Calculated properties

Y2MoO6 [C2/c], Hf on Y's site | the study of a defect in HSE06 (with r²SCAN's lattice and size correction) | depth of the defect donor level from the conduction band edge (HSE06 hybrid functional): 0.71 eV | deepest defect transition level measured from the nearer of the VBM and CBM (HSE06): 0.71 eV
ReOs [No. 187], compare: elements | RPBE | GGA-RPBE atomic volume: 14.73 Å3/atom | RPBE formation energy: -0.083 eV per atom
MgInGaS4 [I-4] | DFT-r2SCAN | crystallographic density Dx: 3.39 g/cm³ | decomposition energy (negative if stable): 28 meV/atom | crystal binding energy relative to isolated atoms: 3.72 eV per atom
CuBSeS [No. 9] | DFT-r2SCAN | mean atomic volume: 15.4 Å3/atom
CrZrSbO6 [No. 102] | DFT-HSE06 | computed electronic band gap: 4.30 eV
AgCuHgSnSe4 [No. 82] | DFT-HSE06 | computed smallest direct gap: 0.37 eV | computed electronic band gap Eg with SOC included: 0.31 eV
WPt [No. 123] | DFT-r2SCAN | heat of formation: -0.16 eV per atom
Zr3MoN6 [Cmc21] | DFT-r2SCAN | magnetic moment per atom: 0.00 Bohr magnetons per atom